Calculated properties

At the rev-vdW-DF2 level, the reaction Mo((CH3)3CN)2(N(CH3)2)2* → Mo((CH3)3CN)2(N(CH3)2)* + N(CH3)2* on Mo(110) precovered with 24.0 B per nm² (slab cell with a surface area of 1.75 nm²) (remark: this method missed its lab check on clean surfaces' barriers; the search may have missed a lower arrangement of the layer; it binds differently on the clean surface) shows an energy of the transition state less that on the clean surface, both relative to the gas of 0.46 eV.

According to RPBE//rev-vdW-DF2, the reaction Ru(PhEt)(chd)* → Ru(PhEt)* + chd* on Ru(0001) precovered with 10.1 H per nm² (1.59 nm² cell, PhEt: ethylbenzene, chd: 1,3-cyclohexadiene) (remark: the search may have missed a lower arrangement of the layer; the clean surface's value is doubtful; only an estimate, as no saddle converged; it binds differently on the clean surface) has an energy of the transition state less that on the clean surface, both relative to the gas of 1.72 eV.

According to optB88-vdW//rev-vdW-DF2, the reaction Rh(cod)(Cp)* + O* → Rh(cyclo[CH2CH2CHCHCH2CHCHCH])(Cp)* + OH* on Rh(111) precovered with 7.6 O per nm² (1.57 nm² cell, cod: 1,5-cyclooctadiene) (remark: the same calculation in rev-vdW-DF2 missed its lab check on clean surfaces' barriers; the layer rearranges into a higher form than its reference, and a lower one may exist; the search may have missed a lower arrangement of the layer; the clean surface's cell may differ in width; it binds differently on the clean surface) has an energy of the transition state less that on the clean surface, both relative to the gas of 0.32 eV.